formula; symmetry; case; method; result
KSrHgSb; #216; -; PET-MAD-S 1.6 (machine-learned potential); E_f -0.75 eV atom⁻¹
copper zinc tin sulphide; #82; under uniaxial strain of -4.5% in the [001] direction, other dimensions fixed; PET-OMat-S+D3(BJ) (machine-learned potential); "strain-induced change in total energy 12.67 meV atom⁻¹; uniaxial tensile stress (negative in compression) -4.704 GPa"